Calculated properties

Within PBE0, ZrPtSn in F-43m is found to have a calculated band-gap energy of 1.97 eV. RuNiPt2 in P4/mmm was studied in RPBE, where its calculated band-gap energy equals 0.00 eV.